* GaTh₂ (112) in I4/mcm: DFT-PBE surface energy 1.20 J m-2
* BaAg2 in P6/mmm: DFT-r2SCAN density ρ 6.55 g cm⁻³, formation energy with respect to competing phases -33 meV per atom, cohesion energy 2.88 eV/atom, total DOS at the Fermi energy 0.35 per eV per atom
* SrSc5Ru4 in P4/nmm: DFT-r2SCAN average volume per atom 22.6 Å³/atom
* CdPb₂I₆ in P3̄1m: DD-r2SCANH with spin-orbit coupling theoretical E_gap 3.09 eV